Computed values

At the PBEsol level, a lone Co adatom on Cu(111) with Co substituting for one in four surface-layer atoms (remark: the added element's arrangement is assumed) shows a place-exchange energy with a surface atom of -0.453 eV.